First-principles data

trigonal AgCl₆InPb [P3̄1c]
functional: r2SCAN+rVV10
calculated band gap: 2.54 eV

monoclinic Cu₂GaTe₃ [Cc]
functional: HSE06 hybrid DFT
calculated band gap: 0.00 eV